LiCuAg2Cl4 in I-42m / PBEsol+U (remark: doubtful: it includes the strain energy of another functional's geometry) / ΔE_mix vs. I-42m LiAg3Cl4 and I-42m LiCu3Cl4 2.887 meV per atom